First-principles data

When HfTi<sub>2</sub>SiO<sub>8</sub> [#59] is calculated with TPSS (remark: doubtful: it includes the strain energy of another functional's geometry), the energy of formation is -3.03 eV/atom.

We ran PBEsol on MgAl<sub>2</sub>Se<sub>2</sub>Te<sub>2</sub> [#5] and found that its volume is 28.4 Å³/atom.

When Ge<sub>2</sub>Se<sub>5</sub> [#12] is calculated with r2SCAN, the volume is 26.5 Å³/atom.

When PdPtBi<sub>2</sub>O<sub>8</sub> [#10] (-0.5% biaxial strain in the (100) plane) is calculated with PET-OMAD-S (machine-learned potential), the volume is 12.9 Å³/atom.